First-principles data

GGA-PBE predicts that tetragonal KLi<sub>2</sub>AuO<sub>2</sub> in I4mm (+0.5% [110] uniaxial strain) has an atomic volume of 15.0 Å3/atom.

LDA predicts that h-BN in P6<sub>3</sub>/mmc (-2.4% isotropic strain within the (0001) plane) has a strain energy of 37.84 meV/atom and a mean biaxial stress (tension positive) of -30.58 GPa.

GGA-PBE predicts that CdTe has an isotropic shear modulus μ (Hill approximation) of 13.35 GPa, a Young's modulus (Voigt–Reuss–Hill average) of 35.56 GPa, an elastic modulus C<sub>11</sub> of 46.32 GPa, an elastic modulus C<sub>12</sub> of 29.91 GPa and an elastic modulus C<sub>44</sub> of 18.48 GPa. In experiments on CdTe (F-43m), the shear modulus is 14.2 GPa, the Young's modulus is 37 GPa (zincblende), the C11 is 52.5 GPa, the C12 is 37.4 GPa (zinc blende, 298 K) and the C44 is 20.61 GPa (zinc blende, 77 K).

HSE06@PBE predicts that rhombohedral Li<sub>8</sub>HfO<sub>6</sub> in R-3 (+3.6% isotropic strain within the (0001) plane) has a calculated bandgap of 6.84 eV.

r2SCAN0 predicts that triclinic InAl<sub>2</sub>Sb<sub>3</sub> in P1 has a calculated bandgap of 2.41 eV.

GFN1-xTB (tight binding) predicts that monoclinic VMo<sub>3</sub>S<sub>6</sub>Se<sub>2</sub> in Pm (in the TaMo<sub>3</sub>S<sub>6</sub>Se<sub>2</sub> lattice) has a density of electronic states g(E) within roughly 0.4 eV on either side of the Fermi level of 0.474 states/eV per atom.

MACE-MPA-0 (machine-learned potential) predicts that HfZr3Se8 in R-3m has a heat of formation of -1.10 eV/atom.

rev-vdW-DF2 gives trigonal CuGeSb<sub>2</sub>S<sub>5</sub> in P3m1 ((0001) plane strained biaxially by +1%, remaining dimensions unchanged) a mean nearest-neighbour (NN) spacing of 2.626 Å, a shortest S–X distance (X in the first shell) of 2.516 Å and a d<sub>max</sub> from S to its first coordination shell of 2.887 Å.